LaCu3Ni2 (Cmmm) was studied in DFT-LDA, where its electronic DOS in a window of about ±0.4 eV centered on the Fermi energy equals 0.459 states/eV per atom, its shear modulus (VRH average) equals 57.71 GPa, its E_VRH equals 152.8 GPa, its ω_max(Γ) of the simulation cell equals 297.9 1/cm, its alloy formation enthalpy from the P6/mmm parent compounds LaNi₅ and LaCu₅ equals -19.76 meV atom⁻¹ and its Hill-averaged Poisson ratio equals 0.324.